DFT results

| crystal | space group | case | method | remark | result | lab value |
|---|---|---|---|---|---|---|
| Zr3PtSe8 | P-3m1 | at p = 3 GPa | r²SCAN+D3(BJ) | without LO-TO splitting | highest zone-center phonon 278 cm-1 | - |
| NaLiZnPbSe4 | Pc | - | vdW-DF3-opt2 | - | volume 28 Å³/atom | - |
| Hg4SSe2Te | R3m | - | AM05 | - | formation energy -0.2 eV/atom | - |
| B1 AlN | - | - | GW (G0W0 from LDA) | - | computed band gap 6.1 eV | AlN (2H, P63mc): band gap = 6.2 eV (direct) |
| Cs2RbGaF6 | R-3 | - | SCAN+rVV10 | doubtful | volume 19 Å³/atom | - |
| Mg2SiGeO6 | C2/m | - | WC | - | computed band gap 3.8 eV | - |
| Ag3AlGa2O6 | C2/m | +2% [001] uniaxial strain, lateral dimensions fixed | PBEsol | doubtful | mean electronic relative permittivity 6.303; long-wavelength refractive index (mean over directions) 2.511 | - |
| CsH2N | Cm | - | vdW-DF2 | without LO-TO splitting | highest zone-center phonon 3292 cm-1 | - |
| Fr2KLaI6 | Fm-3m | - | PBE0 | - | volume 55 Å³/atom | - |
| Sc5GaN6 | P2/m | - | r²SCAN | - | lowest optical phonon at the zone centre (negative if imaginary) 92.21 cm⁻¹ | - |
| TeSeO6 | R32 | 2 + 2 superlattice | r²SCAN | - | volume 10 Å³/atom | - |
| RbAgC2 | P4/mmm | keeping the KAgC2 lattice | r²SCAN | - | computed band gap 2.6 eV | - |